First-principles data

Crystal, Symmetry, Theory, Position of the reflectivity dip [nm], Reflectivity at the dip [%]
tetragonal BaRhIrSi2, No. 119, r²SCAN, 410, 37
Y3Zr2N4, P-3m1, r2SCAN+rVV10, 390, 14
orthorhombic LaRuSn2, No. 63, r²SCAN, 440, 38
monoclinic Sc4Cu2In5, No. 10, r²SCAN, 430, 46
tetragonal MgZrAs, No. 129, r²SCAN, 600, 40
tetragonal BaCu4Zn9, No. 140, r²SCAN, 410, 57
hexagonal Sc2AgAl3, No. 187, r²SCAN, 440, 38
tetragonal Ca5Ag4Al, No. 123, r²SCAN, 440, 45
trigonal YMgGaGe2, No. 156, r²SCAN, 550, 47
tetragonal MgTi2Ga2, No. 127, r²SCAN, 590, 49
cubic Rh3Pt, No. 221, r²SCAN, 400, 74
monoclinic Mg4Zn2Ga5, No. 10, r²SCAN, 400, 76
orthorhombic Sr3Ag3Au2, No. 63, r²SCAN, 510, 54
tetragonal Mn2NiZn, No. 99, r²SCAN, 740, 50
Zr2ZnP, Amm2, r²SCAN, 490, 40
orthorhombic CuS, -, r²SCAN, 660, 11
tetragonal Mg4RhIn3, No. 123, r²SCAN, 520, 68
monoclinic La2Pt2Ag3, No. 12, r²SCAN, 460, 41
MgAgZn, Immm, r²SCAN, 620, 69
Ca8Cu3In4N5, Immm, r²SCAN, 510, 44
rhombohedral Y2Rh3Al, No. 166, r²SCAN, 610, 55
monoclinic Y4PtTe2S, No. 10, r2SCAN+rVV10, 600, 24
rhombohedral Y8GaTe4Se3, No. 166, r2SCAN+rVV10, 410, 22
monoclinic Sr3Au2Ge2, No. 12, r²SCAN, 710, 36
Ca2Cu3Al5, Ibam, r²SCAN, 410, 46
cubic TiFeCuSn, No. 216, r²SCAN, 610, 44
tetragonal ScMgIr4Ga2, No. 123, r²SCAN, 400, 38
cubic TiRhPdCu, No. 216, r²SCAN, 630, 47
monoclinic Sb2Se, No. 12, r2SCAN+rVV10, 670, 67
YCoSiN, P4/nmm, r²SCAN, 630, 29
CaCu3Co4O12, Im-3, r2SCAN+U, 470, 33
monoclinic SrMg2Sn2, No. 11, r²SCAN, 730, 46